Calculated properties

compound  symmetry  system  method  remark  m$_{e}$* [m_0]  measured
Al2TeSe  P3m1  -  r2SCAN+D3(BJ)  -  0.54  -
Janus SnSSe  -  +3.6% [11$\bar{2}$0] uniaxial strain, lateral dimensions fixed  PBEsol+D3  -  0.30  -
14H-SiC  -  (0001) in-plane biaxial strain of +1.6%, no out-of-plane cell relaxation  PBE+D3(BJ)  -  0.45  unstrained SiC (α, P63mc): electron mass 0.6 m_e (averaged effective mass)
Mo4SSe5Te2  Pm  -  DFT-LDA  doubtful  0.55  -
orthorhombic AsTaO$_{4}$  Cmmm  at 3 GPa  DFT-LDA  -  0.29  -
cubic potassium bromide (KBr)  Fm$\bar{3}$m  lattice fixed to that of KCl  SCAN  -  0.36  unstrained KBr (Fm-3m): electron mass 0.7 m_e (polaron, cyclotron resonance)
tetragonal lanthanum scandium aluminum oxide (La$_{2}$ScAlO$_{6}$)  P4/mmm  -  r2SCAN meta-GGA  -  0.62  -
GaAlB2N4  Cm  +2.4% biaxial strain in the (001) plane  PBE+D3  -  0.57  -